Simulation summary

4H-silicon carbide, N-for-C substitution paired with a Cl-for-C substitution, 4H polytype, charge -1, spin 1/2, on the hexagonal site of C and the hexagonal site of C, about C1 symmetry, nucleus: C with 4 Si at 1.83 to 1.89 Å, 1.83 Å from the atom with the most spin
functional: PBEsol on HSE06 geometries
remark: rough, as it's sensitive to the k-mesh
isotropic ¹³C hyperfine coupling a: 30.0 MHz
axial ¹³C hyperfine coupling b (A∥ = a + 2b): 1.78 MHz

monoclinic hafnium oxide, interstitial Cu paired with an Al-for-Hf substitution, charge +3, spin 1/2, about C1 symmetry, nucleus: Hf with 7 O at 2.01 to 2.31 Å, 2.14 Å from the atom with the most spin
functional: r²SCAN on HSE06 geometries
net spin on the atom (in its Voronoi cell): -0.012 electrons

reaction Ru(Me-amd)* + H* → Ru* + HMe-amd* on Al/Ru-terminated RuAl(110), HMe-amd: N,N'-dimethylacetamidine, Me-amd: N,N'-dimethylacetamidinate
functional: harmonic transition-state theory on rev-vdW-DF2
remark: this method missed its lab check on barriers; the saddle is only one stage's, and another may be higher; DFT didn't follow the whole path
log10 of the forward rate constant in s⁻¹ (200 °C, per site at unit coverages): -7.5
log10 of the forward rate constant in s⁻¹ (300 °C, per site at unit coverages): -4.2
log10 of the forward rate constant in s⁻¹ (400 °C, per site at unit coverages): -1.9
log10 of the backward rate constant in s⁻¹ (300 °C, per site at unit coverages): 3.8

bare Al(111) surface, reaction CCTBA → CO* + C11H10Co2O5* (dissociative adsorption), 1.10 nm² cell
functional: r²SCAN+rVV10
remark: this method missed its lab check on barriers
transition-state energy (relative to the separated reactants): 0.06 eV
reverse barrier: 0.32 eV